DFT results

chd adsorbed on Ru(0001) precovered with 2.5 acac per nm², 1.59 nm² cell, acac: acetylacetonate, chd: 1,3-cyclohexadiene by rev-vdW-DF2 → minimum adsorbate–surface C–Ru distance 2.13 angstrom, minimum adsorbate–surface H–Ru distance 1.78 angstrom, longest C-C bond length in the adsorbate 1.53 angstrom, C-H bond length of the adsorbed species 1.25 angstrom